Ge(111):H (1 H per top Ge), etch step (*Ge)GeH2Cl → *GeH + GeHCl(g) (GeHCl leaving), simulation cell of 1.25 nm² by RPBE//r2SCAN+rVV10 (remark: r2SCAN+rVV10 missed its lab check on desorption) → ΔE_rxn (to separated products) 1.06 eV
LaAlO₃ with an amorphous structure, reaction La-O + HBr → La-Br + H-O of one molecule with one La-O bond, minimum encountered when sampling such bonds by r2SCAN on r2SCAN+rVV10 geometries (remark: the same calculation in r2SCAN+rVV10 missed its lab check on reaction energies; a learned potential made the glass; the search is unsure in glasses with a metal; the attacked bond doesn't fully break) → ΔEr with respect to the isolated gas molecule and the empty glass host (exothermic if < 0) -0.87 eV
the reaction Si3H8* → SiH3SiH2SiH2* + H* on Si-terminated CoSi2(111) precovered with 6.3 CH2CHCH2 per nm², 1.12 nm² cell by RPBE//rev-vdW-DF2 (remark: not checked against measurements; the surface itself rearranges; the layer rearranges into a higher form than its reference, and a lower one may exist; an adsorbed state may be short-lived; the search may have missed a lower arrangement of the layer) → reaction energy E_rxn, non-interacting separate adsorbates 2.06 eV
the reaction SiN(CH3)2* + H* → HN(CH3)2* + Si* on Si-terminated ZrSi2(021) (axes c < a < b) by rev-vdW-DF2 (remark: not checked against measurements) → reaction energy E_rxn, non-interacting separate adsorbates 0.54 eV